Computed values

When V<sub>2</sub>O<sub>3</sub>F (P4/m, no. 83) is calculated with r²SCAN+U, the B<sub>0</sub> is 99 GPa.

When Hf<sub>2</sub>Zr<sub>2</sub>Os<sub>2</sub>PdPtSb<sub>4</sub> (R3m, no. 160) is calculated with r²SCAN, the B<sub>0</sub> is 151 GPa.